C<sub>4</sub>H<sub>14</sub>F<sub>5</sub>N<sub>2</sub>Sc (space group Ibam); r2SCAN and r2SCAN+rVV10; frequency of the highest polar LO mode 3492 cm^-1
lutetium tantalate (LuTaO<sub>4</sub>) (space group I4<sub>1</sub>/a); DFT-r2SCAN; frequency of the highest polar LO mode 807 cm^-1
Ga4Al2O9 (space group P-3c1); DFT-r2SCAN; frequency of the highest polar LO mode 780 cm^-1
ordered In<sub>0.5</sub>Ga<sub>0.5</sub>Te<sub>0.5</sub>Se<sub>0.5</sub> (space group P3m1); r2SCAN and r2SCAN+rVV10; frequency of the highest polar LO mode 252 cm^-1
magnesium metagermanate (MgGeO<sub>3</sub>) (space group P2<sub>1</sub>/m); r2SCAN and r2SCAN+rVV10; frequency of the highest polar LO mode 931 cm^-1
Sr<sub>2</sub>YInS<sub>5</sub> (strontium yttrium indium sulfide) (space group Cmc2<sub>1</sub>); DFT-r2SCAN; frequency of the highest polar LO mode 370 cm^-1
Cr3(P2O7)2 (space group P-1); r2SCAN+U and HSE06; frequency of the highest polar LO mode 1314 cm^-1
indium(I) iodide (InI) (space group Cmcm); r2SCAN and r2SCAN+rVV10; frequency of the highest polar LO mode 111 cm^-1